Calculated properties

Task: estimate the DFT (PBEsol) result for a (100) film of P1 Ru1 (thickness of about 8 Å, with substitution of the outermost P by Sb).
Answer: average nearest-neighbor distance ⟨d_NN⟩ 2.378 Å, thickness between the outermost atoms 8.535 Å and substituent–host nearest-neighbor distance in the film 2.647 Å

Task: estimate the PBEsol+D3(BJ) result for a sheet of Bi1 Sb3 Se6.
Answer: IP 5.66 eV

Task: estimate the PET-OMat-S (machine-learned potential) result for HfTiZr2O8 (P-42m).
Answer: volume 11.0 Å³ per atom

Q: What does DFT (PBEsol) give for a neutral Te vacancy (V_Te) (site 1 of 7) in Mo3 Se1 Te7 W1 (P3m1, No. 156) (cell size N_atoms = 36)?
A: The total spin magnetic moment of the cell is 0.000 μB and the largest single-site spin moment (m_max) is 0.000 μB.